DFT results

a photodiode's simulation (drift-diffusion, with G0W0's gap and AMSET on r2SCAN's bands) run on Rb2Sn2O3 (R-3m), wavelength: 580, thickness: 600, diameter: 10, bias: 0.5, gap: G0W0, bands: semilocal (remark: for evenly absorbed light, since the calculation absorbs none) finished: bandwidth (BW) as a photodiode = 21.65 GHz, saturation photocurrent per unit area = 5313.2 A/cm²
a photodiode's simulation (drift-diffusion, with HSE06's gap and carriers and r2SCAN's spectrum) run on Y2MgCS2 (P-3m1), wavelength: 850, thickness: 600, diameter: 5, bias: 1.2, gap: HSE06, bands: hse06 finished: bandwidth (BW) as a photodiode = 18.87 GHz, quantum efficiency under 850 nm illumination = 95 %, η × f_3dB = 17.97 GHz, saturation photocurrent per unit area = 12703.4 A/cm²
a photodiode's simulation (drift-diffusion, with HSE06's gap and AMSET on r2SCAN's bands) run on yttrium oxide sulfide (P6₃/mmc), wavelength: 266, thickness: 1000, diameter: 30, bias: 2, gap: HSE06, bands: semilocal finished: bandwidth (BW) as a photodiode = 8.64 GHz, quantum efficiency under 266 nm illumination = 92 %, η × f_3dB = 7.97 GHz, saturation photocurrent per unit area = 2419.5 A/cm²
a photodiode's simulation (drift-diffusion, with HSE06's gap and AMSET on r2SCAN's bands) run on MgBeS₂ (I4̄2d), wavelength: 248, thickness: 2000, diameter: 50, bias: 3, gap: HSE06, bands: semilocal finished: bandwidth (BW) as a photodiode = 2.62 GHz, quantum efficiency under 248 nm illumination = 3 %, η × f_3dB = 0.07 GHz, saturation photocurrent per unit area = 367.1 A/cm²